DFT results

SmNiGa4 in No. 63 by DFT-r2SCAN → absorptive part of the interband relative permittivity at 3 eV 18, absorptive part of the interband relative permittivity at 5 eV 8.2
C16H16ClN3O4 in No. 2 by r2SCAN+rVV10 → shortest C–H bond length 1.08 Å, shortest C–O bond length 1.21 Å, minimum N–N interatomic distance 1.30 Å, shortest C–N bond length 1.35 Å, minimum C–C interatomic distance 1.38 Å, shortest C–Cl bond length 1.81 Å
Na2Li2NiTeO6 in No. 5 by r2SCAN+U → shortest Te–O bond length 1.94 Å, shortest Li–O bond length 1.98 Å, shortest Ni–O bond length 2.07 Å, shortest Na–O bond length 2.26 Å
KNaPuCl6 in No. 163 by DFT-HSE06 → calculated electronic band gap 2.9 eV
MnHfF6 in No. 12 by r2SCAN+U+rVV10 shifted to the HSE06 gap → refractive index nb at 589 nm 1.49, refractive index n at 39° from [100] (λ = 589 nm) 1.53, n at 589 nm along the indicatrix axis 51° from the crystallographic c axis 1.56
Ca2AlSn in No. 11 by DFT-r2SCAN → density of states at the Fermi energy 0.39 per eV per atom
Rb2ScInBr6 in No. 148 by r2SCAN+rVV10 → volume per atom 35 Å³/atom
NiGe2 in No. 64 by DFT-r2SCAN → Ni 3d PDOS at EF (states/eV/Ni atom) 0.43, Ge 4s PDOS at EF (states/eV/Ge atom) 0.099, Ge 4p PDOS at EF (states/eV/Ge atom) 0.21
InNb3O9 in No. 4 by DFT-r2SCAN → Eg (r2SCAN, no SOC) 3.28 eV
YCo9Si4 in I4/mcm by DFT-r2SCAN → volume per atom 12 Å³/atom
Nb2CuC in No. 194 by DFT-r2SCAN → shear modulus 49.2 GPa, modulus of elasticity in tension 136 GPa, Poisson's coefficient ν 0.38, ρ 7.77 g cm⁻³, bulk modulus 188 GPa, universal anisotropy factor AU 1.4
NiCo2Te4 in No. 12 by DFT-r2SCAN → shear modulus 42.3 GPa, modulus of elasticity in tension 106 GPa, Poisson's coefficient ν 0.25, ρ 8.09 g cm⁻³, bulk modulus 70.3 GPa, universal anisotropy factor AU 0.27
RbCrSbCl6 in No. 5 by r2SCAN+U+rVV10 → Cr-site μ_spin magnitude (incl. SOC) 3.44 μ_B
BaZn2InSn in P4/nmm by DFT-r2SCAN → volume per atom 25 Å³/atom
RbBaSbSe4 in P21/m by r2SCAN+rVV10 → shortest Sb–Se bond length 2.46 Å, shortest Ba–Se bond length 3.30 Å, shortest Rb–Se bond length 3.47 Å
Ti2MnFe3 in No. 194 by DFT-r2SCAN → minimum Fe–Fe interatomic distance 2.37 Å, shortest Mn–Fe bond length 2.46 Å, shortest Ti–Mn bond length 2.83 Å
TaRhAl2 in No. 123 by DFT-r2SCAN → E_f -0.7 eV atom⁻¹
Sr3PoSe2 in No. 164 by r2SCAN+rVV10 → hole effective mass in the ab plane 0.65 m_0, hole effective mass along the c axis 3.1 m_0
CsRbThCl6 in No. 163 by r2SCAN+rVV10 → volume per atom 39 Å³/atom
MnCo3Ga2 in No. 65 by DFT-r2SCAN → density of states at the Fermi energy 0.44 per eV per atom
SrRu2Ge2B in No. 123 by DFT-r2SCAN → ρλ figure of merit along the worst transport axis 19.8 ×10⁻¹⁶ Ω m²
BiSc4Te3 in No. 139 by r2SCAN+rVV10 → occupation n_6s per Bi atom 1.7, bismuth 6s band centre (filled states only, Fermi level at zero) -11.74 eV, occupation n_6p per Bi atom 4.1, bismuth 6p band centre (filled states only, Fermi level at zero) -3.11 eV, occupation n_3d per Sc atom 1.9, scandium 3d band centre (filled states only, Fermi level at zero) -2.79 eV
KAmW4O12 in No. 123 by DFT-HSE06 → maximum magnitude of the atomic-sphere moment μ(Am) 6.17 μ_B
CaY2Mg9 in No. 166 by DFT-r2SCAN → Y atomic magnetic moment μ(Y) 0.20 μ_B